DFT results

crystal; symmetry; system; functional; result
La2Ni2GeAs; P-6m2; neutral Ge interstitial, 24-atom cell; r2SCAN; density of electronic states g(E) within roughly 0.4 eV on either side of the Fermi level 0.525 states/eV per atom
Zn16CS15; P3m1; -; HSE06; "computed width of the largest electronic gap close to E_F 2.187 eV; computed energy separation between the highest filled and lowest empty states 0.000 eV; maximum local spin moment 0.640 μ_B"
monoclinic VSCl; C2/m, monoclinic; -; PBEsol+SOC; density of electronic states g(E) within roughly 0.2 eV on either side of the Fermi level 0.663 states/eV per atom
hexagonal ScTiIr; P-62m, hexagonal; (10-10)-oriented surface, 3.8 Å film; LDA; density of electronic states g(E) within roughly 0.2 eV on either side of the Fermi level 1.271 states/eV per atom
orthorhombic Cu5In; Cmmm, orthorhombic; -; PET-OMAD-S (machine-learned potential); V/N 12.9 Å^3/atom
chalcopyrite GaAlAs2; I-42d; (110) surface, 10.0 Å film; HSE06; computed lowest direct bandgap 1.960 eV
monoclinic Fe3Co2Pt3Ni4; Pm, monoclinic; -; HSE06; "density of electronic states g(E) within roughly 0.4 eV on either side of the Fermi level 0.241 states/eV per atom; degree of spin polarisation around E_F -22.46 %; maximum local spin moment 3.525 μ_B"
rhombohedral CdCoC2O6; R-3, rhombohedral; neutral antisite C on the Cd sublattice (C_Cd), 40-atom cell; HSEsol; "computed width of the largest electronic gap close to E_F 3.752 eV; computed energy separation between the highest filled and lowest empty states 3.752 eV; cell spin magnetic moment 12 μ_B; maximum local spin moment 2.707 μ_B"